Simulation summary

| Crystal | Case | Functional | Remark | Thickness above which it is more stable than the rutile (P42/mnm) phase (at that phase's density) [nm] |
|---|---|---|---|---|
| a free film of α-PbO2-type (Pbcn) TiO2 | with water at a chemical potential of -1.5 eV from a free molecule's energy at 0 K, from bulk and surface energies alone | LDA on r2SCAN+rVV10 geometries | the same calculation in r2SCAN+rVV10 missed its lab check; probably wrong, as the bulk phases come out in the wrong order | 2.0 |